SrAu2Al3 (P6/mmm) by MS2 (remark: doubtful: it includes the strain energy of another functional's geometry) → heat of formation -0.55 eV/atom